* Al7 Ga1 N8 in Cm, monoclinic, substitutional vanadium on the aluminum site, ordered-alloy cell, site 4b, N coordination number 4, mean interatomic distance to these N atoms 1.89 Å: DD-RSH-CAM (remark: this method missed its lab check on levels) zero-phonon line for electron capture in charge state +1 3.67 eV, Franck–Condon shift for electron capture at charge +1 0.89 eV, mean energy of the phonons coupled to electron capture by a center of charge +1 96 meV, lower limit of the Huang-Rhys parameter for electron capture at q = +1 9.3, classical energy barrier to non-radiative electron capture by the defect in charge state +1 2.16 eV, emission peak energy for radiative electron capture in charge state +1 2.78 eV
* sphalerite (ZnS), silicon at an interstitial site ($\mathrm{Si_{i}}$): r2SCAN with HSE06 band edges (remark: a lower state may be missing) zero-phonon energy for hole capture at a centre of charge 0 1.80 eV, lattice reorganization energy λ (h⁺ capture, initial q = 0) 0.79 eV, emission linewidth at room temperature for hole capture by the 0 charge state 0.49 eV
* rhombohedral perovskite LaAlO$_{3}$, chlorine at an interstitial site ($\mathrm{Cl_{i}}$): r2SCAN with HSE06 band edges (remark: a lower state may be missing; not converged with the cell's size; the guest may have taken a host atom's site) zero-phonon energy for hole capture at a centre of charge -1 2.85 eV, lattice reorganization energy λ (h⁺ capture, initial q = -1) 1.72 eV, classical barrier for nonradiative hole capture in charge state -1 0.18 eV
* As2Se3 in C2/m, Nb on As's site, on the 4i site with 6 Se neighbours at a mean 2.68 Å: r2SCAN+rVV10 with HSE06 band edges (remark: a charge may not be stable; this method missed its lab check on levels) zero-phonon energy for hole capture at a centre of charge +1 0.64 eV, lattice reorganization energy λ (h⁺ capture, initial q = +1) 0.19 eV, average phonon energy for hole capture in charge state +1 18 meV, lower bound on the HR factor for hole capture at charge +1 10.8, classical barrier for nonradiative hole capture in charge state +1 0.26 eV, emission linewidth at room temperature for hole capture by the +1 charge state 0.24 eV
* Mg1 Se8 Zn7 in F-43m, cubic, substitutional gold on the zinc site ($\mathrm{Au_{Zn}}$), ordered-alloy cell, site 4b, Se coordination number 4, mean interatomic distance to these Se atoms 2.47 Å: DD-RSH-CAM (remark: a charge may not be stable; this method missed its lab check on levels) zero-phonon line for electron capture in charge state 0 2.09 eV, Franck–Condon shift for electron capture at charge 0 0.24 eV, mean energy of the phonons coupled to electron capture by a center of charge 0 25 meV, lower limit of the Huang-Rhys parameter for electron capture at q = 0 9.7, classical energy barrier to non-radiative electron capture by the defect in charge state 0 3.60 eV, emission peak energy for radiative electron capture in charge state 0 1.85 eV
* anatase TiO$_{2}$ in I4$_{1}$/amd, tetragonal, substitutional palladium on the titanium site ($\mathrm{Pd_{Ti}}$): DD-RSH-CAM zero-phonon energy for hole capture at a centre of charge -1 2.65 eV, lattice reorganization energy λ (h⁺ capture, initial q = -1) 1.06 eV, average phonon energy for hole capture in charge state -1 84 meV, lower bound on the HR factor for hole capture at charge -1 12.7, classical barrier for nonradiative hole capture in charge state -1 0.60 eV, PL band maximum ħω_max for radiative capture of a VBM hole in charge state -1 1.59 eV
* luzonite-type Ga$_{3}$AlAs$_{4}$, substitutional carbon on the aluminum site ($\mathrm{C_{Al}}$), chemically ordered alloy: r2SCAN with HSE06 band edges (remark: a charge may not be stable; this method missed its lab check on levels) zero-phonon energy for hole capture at a centre of charge 0 1.15 eV, lattice reorganization energy λ (h⁺ capture, initial q = 0) 0.14 eV, average phonon energy for hole capture in charge state 0 23 meV, lower bound on the HR factor for hole capture at charge 0 5.8, classical barrier for nonradiative hole capture in charge state 0 1.91 eV, emission linewidth at room temperature for hole capture by the 0 charge state 0.20 eV
* rhombohedral BaTiO3 in R3m, interstitial Zn: DD-RSH-CAM (remark: a lower state may be missing; this method missed its lab check on levels) zero-phonon energy for hole capture at a centre of charge +1 3.71 eV, lattice reorganization energy λ (h⁺ capture, initial q = +1) 1.20 eV, average phonon energy for hole capture in charge state +1 79 meV, lower bound on the HR factor for hole capture at charge +1 15.3, classical barrier for nonradiative hole capture in charge state +1 1.31 eV, PL band maximum ħω_max for radiative capture of a VBM hole in charge state +1 2.51 eV
* cubic Y$_{2}$O$_{3}$, cobalt at an interstitial site ($\mathrm{Co_{i}}$): r2SCAN with HSE06 band edges (remark: a lower state may be missing) zero-phonon line for electron capture in charge state +2 3.08 eV, Franck–Condon shift for electron capture at charge +2 1.56 eV, emission bandwidth at room temperature for electron capture by a center of charge +2 0.75 eV
* Hf1 O4 Zr1 in Cmmm, orthorhombic, substitutional potassium on the hafnium site ($\mathrm{K_{Hf}}$): r2SCAN with HSE06 band edges + a polaron self-interaction correction zero-phonon line for electron capture in charge state -2 4.22 eV, Franck–Condon shift for electron capture at charge -2 1.49 eV, mean energy of the phonons coupled to electron capture by a center of charge -2 52 meV, lower limit of the Huang-Rhys parameter for electron capture at q = -2 28.4, classical energy barrier to non-radiative electron capture by the defect in charge state -2 1.25 eV, emission bandwidth at room temperature for electron capture by a center of charge -2 0.75 eV
* Al1 As4 In3 in P-43m, cubic, substitutional iridium on the indium site ($\mathrm{Ir_{In}}$), chemically ordered alloy: DD-RSH-CAM zero-phonon line for electron capture in charge state +1 0.68 eV, Franck–Condon shift for electron capture at charge +1 0.21 eV, mean energy of the phonons coupled to electron capture by a center of charge +1 22 meV, lower limit of the Huang-Rhys parameter for electron capture at q = +1 9.4, classical energy barrier to non-radiative electron capture by the defect in charge state +1 0.26 eV, emission peak energy for radiative electron capture in charge state +1 0.47 eV
* ferroelectric SrBi$_{2}$Ta$_{2}$O$_{9}$, cobalt at an interstitial site ($\mathrm{Co_{i}}$): DFT-HSE06 (remark: a lower state may be missing; this method missed its lab check on levels) zero-phonon line for electron capture in charge state +3 2.03 eV, Franck–Condon shift for electron capture at charge +3 1.38 eV, mean energy of the phonons coupled to electron capture by a center of charge +3 65 meV, classical energy barrier to non-radiative electron capture by the defect in charge state +3 0.08 eV